## amorphous Ga-Zn oxide (Ga:Zn = 1:1), Zn atom (bonded to 4 O; 2.77 Å from the defect) at an O vacancy (charge +2; the missing O was bonded to 1 Ga and 3 Zn; nearest metals Ga at 2.1 Å, Zn at 2.7 Å, Zn at 2.8 Å, Zn at 2.9 Å and Ga at 3.2 Å)
HSE06 on r²SCAN geometries results
remark: such values missed their lab check; a learned potential made the glass; includes a lasting rearrangement of the glass
⁶⁷Zn NQCC (C_Q): -18.6 MHz